Compound  Symmetry  System  Theory  Substitutional energy [eV]
perovskite lanthanum indate  -  Y_{In}, 1 out of 8  DFT (r2SCAN)  -4.77
zircon (ZrSiO4)  -  Pd_{Si}, 1 out of 6  mBEEF  10.72
trigonal Y2CuAl3  No. 156  Ni_{Cu}, 1 out of 4  DFT-PBEsol  -0.07
tetragonal Ti2VAu  No. 123  Pt_{Au}, 1 out of 8  hybrid DFT (HSE06)  -1.36